Computed values

MoOCl4 adsorbed on a-InGaZnO4 with an OH site density of 6.9 sites/nm² (surface cell area 1.16 nm²) was studied in r2SCAN+rVV10 (remark: includes a rearrangement of the surface; one patch of a glass that a learned potential made; the adsorbed molecule has a nearly broken bond; the slab has a lower form), where its shortest distance from the molecule's Mo to the surface's O equals 1.79 Å, its shortest distance from the molecule's Cl to the surface's In equals 2.44 Å, its shortest distance from the molecule's Cl to the surface's H equals 2.25 Å, its relative lengthening of the molecule's most elongated Mo-Cl bond upon adsorption equals 26 % and its Q_Bader(adsorbate) equals -0.48 e.

Within r2SCAN+rVV10, MoOCl4 adsorbed on Si(100)-(2×1), with one OH and one H on each dimer, and every OH on the same side of the row (1.18 nm² cell) (remark: an electron probably moves on adsorption) is found to have a shortest distance from the molecule's Mo to the surface's O of 2.39 Å, a shortest distance from the molecule's Cl to the surface's H of 2.20 Å and a relative lengthening of the molecule's most elongated Mo-Cl bond upon adsorption of 5 %.

Within r2SCAN+rVV10, MoCl5 adsorbed on aminated monoclinic HfO2(001), with 3.8 bridging NH2 and 3.8 bridging OH per nm² (1.06 nm² cell) (remark: the adsorbed molecule has a nearly broken bond; the slab has a lower form) is found to have a shortest distance from the molecule's Mo to the surface's O of 1.94 Å, a shortest distance from the molecule's Cl to the surface's Hf of 2.65 Å, a shortest distance from the molecule's Mo to the surface's N of 2.30 Å, a relative lengthening of the molecule's most elongated Mo-Cl bond upon adsorption of 22 % and a Q_Bader(adsorbate) of -0.40 e.

Within r2SCAN+rVV10, MoO2Cl2 adsorbed on a full inhibitor layer of aniline (bound by aniline + OH* → C6H6N* + H2O; 3.6 per nm²) on Co native oxide surface model: wurtzite CoO(0001), 5.7 OH/nm², all bridging (surface cell area 1.40 nm²) is found to have a shortest distance from the molecule's Mo to the surface's O of 2.04 Å, a shortest distance from the molecule's O to the surface's Co of 1.90 Å, a z-position of the precursor Mo relative to the top heavy atom of the undisturbed layer of -2.5 Å and a Q_Bader(adsorbate) of -0.31 e.